Q: What does HSE06 give for Se-site Sb (SbSe) (site 1 of 2) in orthorhombic ordered CdS0.25Se0.75 (Pmn2_1) (substituted fraction x = 1/12) (remark: doubtful: it includes the strain energy of another functional's geometry)?
A: The energy of substitution is 2.6 eV.

Q: What does PBEsol give for the (10-11) surface of TiCo6Sn6 (P6/mmm) (8.0 Å film) (remark: doubtful)?
A: The surface energy σ is 1.4 J/m².

Task: estimate the r2SCAN+rVV10 result for a (100)-oriented orthorhombic Co3Si surface (Cmcm) (film 9.3 angstroms in thickness) (remark: doubtful: it includes the strain energy of another functional's geometry).
Answer: surface energy σ 3.2 J/m²

Task: estimate the N12 result for a (010)-oriented orthorhombic PdAu4Al surface (Amm2) (film 8.0 angstroms in thickness).
Answer: calculated band gap E_g 0.0 eV

Q: What does PET-OMat-S (machine-learned potential) give for the (11-20) surface of CoWP2 (P63/mmc) (4.9 Å film)?
A: The surface energy σ is 1.9 J/m².

Q: What does N12 give for O-site As (AsO) (site 4 of 5) in monoclinic Bi2Se3O10 (C2/c) (substituted fraction x = 1/20)?
A: The net μ_spin per cell is 1 Bohr magnetons and the highest spin magnetic moment among all atomic sites is 0.393 Bohr magnetons.

Q: What does GW (G0W0@PBE) give for O-site S (S_O) in tetragonal scheelite BiVO4 (with 6.25% sulfur)?
A: The calculated largest energy gap near the Fermi level is 3.330 eV and the calculated energy of the lowest unoccupied state relative to the highest occupied state is 3.330 eV.

Q: What does HSE12s give for a slab cut parallel to the (0001) plane of Sc6Sn2O (film thickness ~10 Å, plane indexed on the ordered lattice, Al replacing the outermost Sc atoms)?
A: The N(E) within ~0.2 eV of E_F is 0.652 states/eV per atom.